Simulation summary

Tc4W28Si7 in P4mm, #99 by r2SCAN -> net spin moment 0.0 μB per atom
Cu3O4 in C2/m, #12, (100)-oriented surface by r²SCAN+U+rVV10 -> valence band maximum below the vacuum level 7.0 eV
AlCuPt4 in P21/m, #11 by r2SCAN -> crystal density 16.82 g/cc, decomposition energy (negative if stable) 35 meV/atom, cohesion energy 5.55 eV/atom, density of states at the Fermi level 0.45 per eV per atom
PtNi in Pm, #6 by r2SCAN (remark: the magnetic order is undecided) -> net spin moment 0.6 μB per atom; vs experiment: PtNi (disordered, Fm-3m): saturation moment per atom 0.25 μB (disordered, vibrating sample magnetometer)
Pt3Te in I4/mmm, #139 by r²SCAN+rVV10 -> bulk modulus K 74 GPa
Ca4PdO6 in R-3c by HSE06 -> computed Eg^dir 3.59 eV
IrAgO3 in F-43m, #216 by r2SCAN -> enthalpy of formation -0.6 eV/atom
P2Te3O14 in R-3m, #166 by r²SCAN+D4 -> bulk modulus K 48 GPa